First-principles data

RbFeSe$_{2}$ [C2/c]
functional: r2SCAN+rVV10 and HSE06
high-frequency dielectric constant: 5.11
ionic part of the relative permittivity: 2.72
refraction index: 2.26
birefringence: 0.514
sub-bandgap reflectance: 0.149
clamped-ion polarisability: 16.0 Å³ per formula unit

BaLaGaS$_{4}$ [P2$_{1}$/m], CB electrons
functional: HSE06 + SOC
Seebeck coefficient S at room temperature and doping concentration 1e+18 cm⁻³: -427 μV/K
Seebeck coefficient S at room temperature and doping concentration 1e+19 cm⁻³: -234 μV/K
Seebeck coefficient S at room temperature and doping concentration 1e+20 cm⁻³: -84 μV/K